First-principles data

[GGA-PBEsol] rhombohedral Zr₂Ti₂CrN₅ [R3m, no. 160], neutral vacancy on the N sublattice (next to 6 Ti), 40-atom cell: DOS near EF (about ±0.4 eV) = 0.385 states/eV per atom, spin polarization near EF = -3.68 %, total spin magnetic moment of the cell = 7.373 Bohr magnetons, largest local magnetic moment (spin contribution) = 1.935 Bohr magnetons
[r²SCAN] orthorhombic Ti₅W [Cmmm, no. 65]: DOS near EF (about ±0.4 eV) = 1.321 states/eV per atom
[GGA-PBEsol] Sr3Cr2O8 [C2]: DOS near EF (about ±0.4 eV) = 0.382 states/eV per atom, spin polarization near EF = 97.91 %, largest local magnetic moment (spin contribution) = 0.766 Bohr magnetons
[PET-OMat-S (machine-learned potential)] orthorhombic Ti₂CuAlPt [Amm2, no. 38]: elastic-constant Debye temperature TD = 275.1 K